First-principles data

Compound	Space group	Functional	Result
Ti₄SnS₈	R-3m, rhombohedral	HSE06	calculated energy band gap 0.0 eV
Li₃Y₃ZrSe₈	R-3m, rhombohedral	r2SCAN	energy above hull (E_hull) 4 meV per atom; energy of cohesion 4.75 eV atom⁻¹; ρ 4.61 g/cm^3